Crystal, Symmetry, Case, Functional, Remark, Result
monoclinic Ga₂O₃, -, "Ga-site Be (Be_Ga), charge +1, spin 1, on the Ga site with 4 O at a mean 1.84 Å, about C1 symmetry, nucleus: O with 1 Be at 1.79 Å and 2 Ga at 2.15 to 2.18 Å, with the most spin", r²SCAN on HSE06 geometries, "a lower, rearranged state exists; in a test radical the isotropic part was over 25% off the all-electron value", isotropic ¹⁷O HFCC -52.7 MHz; ¹⁷O dipolar hyperfine coupling T (A∥ = a_iso + 2T) -60.7 MHz
monoclinic HfO₂, P2₁/c, "Al-Cu pair (Al_Hf–Cuᵢ), charge -1, spin 1/2, about C1 symmetry, nucleus: O with 1 Al at 1.89 Å, 1 Cu at 1.95 Å and 2 Hf at 2.12 to 2.16 Å, 1.95 Å from the atom with the most spin", r²SCAN on HSE06 geometries, "this charge is never the stable one; the sign means little, as η is near 1", ¹⁷O CQ -2.04 MHz
niobium nitride NbN, P6̄m2, "N-site Sb (Sb_N), rich limits set by the pure elements or spontaneous vacancies, ignoring other compounds", DFT-r2SCAN, not checked against measurements, "Sb impurity formation energy in the Nb-rich limit, referenced to bulk Sb 7.64 eV; Sb impurity formation energy in the N-rich limit, referenced to bulk Sb 10.30 eV"
pristine Cu(110) surface, -, "reaction SiH4 → SiH3* + H* (dissociative adsorption), 1.08 nm² cell", rev-vdW-DF2//r²SCAN+rVV10, not checked against measurements, "adsorption energy prior to reaction, negative for binding -0.59 eV; product energy referenced to the separated reactants -0.76 eV; E_rxn at the most stable site found (product vs. separated reactants) -1.10 eV"
2H-MoTe2 (P63/mmc) with V on 4.17% of the Mo sites (5.4×10²⁰ cm⁻³), -, "bulk layered crystal, periodic array of neutral dopants, at the undoped r2SCAN+rVV10 lattice, no spin-orbit coupling", TASK on r²SCAN+rVV10 geometries, the same calculation in HSE06 missed its lab check, theoretical Eg(charged) − Eg(neutral) for the undoped host with as many holes in jellium 0.003 eV
zinc-blende InP, F-43m, "O on P's site next to a vacancy of In, charge -1, spin 1/2, about Cs symmetry, nucleus: P with 4 In at 2.56 to 2.57 Å, 4.05 Å from the atom with the most spin", DD-PBE0 on HSE06 geometries, -, site spin magnetisation (Voronoi-cell integration) 0.041 electrons
"Si(100)-(2×1) slab fully Cl-capped at the dimers, one Cl per dimer atom", -, "etch step (*Si)2(*SiCl)SiCl + Cl(g) → (*Si)(*SiCl)SiCl2 + *Si• (Cl• breaking the Si-Si back bond; biaxially strained by -2%), 1.14 nm² cell", r²SCAN+rVV10, this method missed its lab check on barriers; a barrierless path may exist; a lower path may exist; semilocal DFT tends to lower or remove radicals' barriers; the saddle may be that of another motion, ETS − EIS 0.22 eV
hydroxylated (101) face of α-cristobalite SiO₂ with 4.9 OH nm⁻² present as single silanols, -, "band of the Si-O stretch of OH bonded to Si (mixed with the motion of the slab's own bonds; the lower in wavenumber of 2 such; 2 modes per cell) at the reacting site after the step O-H* + Si(nPr)(OMe)3 → O-Si(nPr)(OMe)2* + MeOH, 1.6 nm² cell", rev-vdW-DF2, not checked against measurements; the product may have lower forms, infrared intensity per cell for polarization perpendicular to the surface 68 km/mol